palladium diphosphide in #205, at 600 K; DFT-r2SCAN; median free path (heat carriers) 90 nm; median speed (heat carriers) 3.6 km/s; median lifetime (heat carriers) 22 ps
Mg3BeAl8O16 in P63mc, at 300 K; DFT-r2SCAN; median free path (heat carriers) 88 nm; median speed (heat carriers) 5.4 km/s; median lifetime (heat carriers) 12 ps
Ba2CaTeO6 in #225, at 600 K; DFT-r2SCAN; median free path (heat carriers) 4.0 nm; median speed (heat carriers) 3.0 km/s; median lifetime (heat carriers) 1.8 ps
Mn2CrTaO6 in R3, at 600 K; r²SCAN+U; median free path (heat carriers) 30 nm; median speed (heat carriers) 3.3 km/s; median lifetime (heat carriers) 7.1 ps
CoSnS in #14, at 300 K; DFT-r2SCAN; median free path (heat carriers) 150 nm; median speed (heat carriers) 3.2 km/s; median lifetime (heat carriers) 40 ps
dierbium trisulfide in #62, at 600 K; DFT-r2SCAN; median free path (heat carriers) 11 nm; median speed (heat carriers) 2.2 km/s; median lifetime (heat carriers) 5.0 ps
Ca2Sb in #139, at 600 K; r²SCAN+rVV10; median free path (heat carriers) 10 nm; median speed (heat carriers) 2.5 km/s; median lifetime (heat carriers) 4.0 ps
SnW2O8 in #13, at 300 K; DFT-r2SCAN; median free path (heat carriers) 97 nm; median speed (heat carriers) 2.5 km/s; median lifetime (heat carriers) 31 ps
Sr5Sn2As6 in #55, at 300 K; r²SCAN+rVV10; median free path (heat carriers) 23 nm; median speed (heat carriers) 2.1 km/s; median lifetime (heat carriers) 11 ps
rock-salt strontium monoxide, at 300 K; DFT-r2SCAN; median free path (heat carriers) 99 nm; median speed (heat carriers) 3.2 km/s; median lifetime (heat carriers) 27 ps
MnGeSe3 in #11, at 300 K; r²SCAN+rVV10; median free path (heat carriers) 19 nm; median speed (heat carriers) 2.0 km/s; median lifetime (heat carriers) 7.8 ps
Sc3GaO6 in R-3, at 300 K; DFT-r2SCAN; median free path (heat carriers) 63 nm; median speed (heat carriers) 4.2 km/s; median lifetime (heat carriers) 14 ps